{"formula": "NaIn2BiI6 (sodium indium bismuth iodide)", "sg": "R3", "xc": "GGA-PBEsol", "volume per atom [A^3/atom]": 42.0}